Calculated properties

AgAuCl4 in C2/c, No. 15 by PBE => theoretical least direct gap 1.08 eV